PBE+D3(BJ) predicts that a 2D form of orthorhombic ordered W0.5Mo0.5Te2 (space group Pmn2_1) (1 layer) has a cleavage energy Ecl of 0.58 J/m².

PBE+D3(BJ) gives a 2D form of 4H-SnS2 (4 layers) a cleavage energy Ecl of 0.34 J/m².